## TiRh2 in Cmmm
r2SCAN meta-GGA results
crystal density: 9.868 g/cm3
⟨dNN⟩: 2.638 Å
cell parameter a: 3.848 Å
unit-cell parameter b: 11.91 Å
lattice parameter c: 3.724 Å
mean bond length between the Ti site and its 12 nearest neighbours: 2.745 Å

## Ba5AsP7 in Cm
r2SCAN meta-GGA results
crystal density: 4.112 g/cm3
⟨dNN⟩: 2.596 Å
cell parameter a: 7.672 Å
unit-cell parameter b: 13.09 Å
lattice parameter c: 8.271 Å
conventional unit cell angle β: 107.9 degrees